{"formula": "Hf2N2O (010) surface", "sg": "P21/m", "case": "d_slab = 3.4 Å", "xc": "r2SCAN+rVV10", "electron affinity [eV]": 2.53}
{"formula": "sodium lithium zinc oxide NaLiZnO2", "sg": "C2/m", "case": "(100) facet, d_slab = 15.8 Å", "xc": "DFT (PBEsol)", "electron affinity [eV]": 2.30}
{"formula": "Au2BaSe4Si (001) surface", "sg": "I222", "case": "d_slab = 12.4 Å", "xc": "HSE06 hybrid DFT", "electron affinity [eV]": 3.51}
{"formula": "zirconium(IV) oxide", "case": "(110)-cut slab, approximately 7 Å thick", "xc": "DFT (PBEsol)", "electron affinity [eV]": 2.66}
{"formula": "HMgN (110) surface", "sg": "Ama2", "case": "d_slab = 5.3 Å", "xc": "rev-vdW-DF2", "electron affinity [eV]": 2.92}
{"formula": "HfPt2S3Se3", "sg": "Cm", "case": "ultrathin sheet, 3 layers thick", "xc": "HSE06+D3", "remark": "doubtful", "electron affinity [eV]": 5.03}
{"formula": "PdSnSe4", "sg": "C2/m", "case": "sheet, 2 layers", "xc": "HISS", "electron affinity [eV]": 5.00}
{"formula": "calcium manganese iodide Ca2MnI6", "sg": "P-31m", "case": "ultrathin sheet, 1 ML", "xc": "SOGGA", "electron affinity [eV]": 3.94}
{"formula": "CdHg4Se2Te3 (100) surface", "sg": "I-4m2", "case": "d_slab = 4.5 Å", "xc": "HSE06 hybrid DFT", "electron affinity [eV]": 3.84}
{"formula": "barium vanadium cobalt oxide BaV2CoO8", "sg": "P-3", "case": "(10-10) facet, d_slab = 13.4 Å", "xc": "r2SCAN+rVV10", "electron affinity [eV]": 6.68}
{"formula": "calcium dioxide (001) surface", "sg": "Immm", "case": "d_slab = 11.4 Å", "xc": "DFT (PBEsol)", "electron affinity [eV]": 2.11}
{"formula": "Ge6Se8Sn", "sg": "R-3", "case": "ultrathin sheet, 1 ML", "xc": "SOGGA", "electron affinity [eV]": 4.66}